DFT results

AlN (0001̄) face covered with adsorbed hydrogen, reaction GaCH3(g) + H* → GaH(CH3)* (insertion in a surface bond) at a surface N atom, H on three top atoms in four, 1.00 nm² cell by transition-state theory on rev-vdW-DF2//r2SCAN+rVV10 (remark: not checked against measurements) => decadic logarithm of the rate per available site in 1/s, from the gas phase over the barrier, at 1 Torr and 1100 °C 2.6, decadic logarithm of the rate per available site in 1/s, from the gas phase over the barrier, at 1 Torr and 1350 °C 2.7, decadic logarithm of the rate per available site in 1/s, from the gas phase over the barrier, at 1 Torr and 1600 °C 2.7, log10 of the rate constant in s⁻¹ from the adsorbed state at 1100 °C 9.6, log10 of the rate constant in s⁻¹ from the adsorbed state at 1350 °C 10.2, log10 of the rate constant in s⁻¹ from the adsorbed state at 1600 °C 10.6
stepped 4H-SiC(0001) surface with bilayer steps, H-terminated except at the reaction site, reaction H(g) + SiH2Cl* → SiH2* + HCl(g) (abstraction by a radical) at a surface C atom at a step's edge, a neighbouring C bears H, 2.62 nm² cell by transition-state theory on RPBE//r2SCAN+rVV10 (remark: r2SCAN+rVV10 missed its lab check on barriers) => decadic logarithm of the rate per available site in 1/s, from the gas phase over the barrier, at 1 Torr and 1100 °C 4.3, decadic logarithm of the rate per available site in 1/s, from the gas phase over the barrier, at 1 Torr and 1350 °C 4.5, decadic logarithm of the rate per available site in 1/s, from the gas phase over the barrier, at 1 Torr and 1600 °C 4.7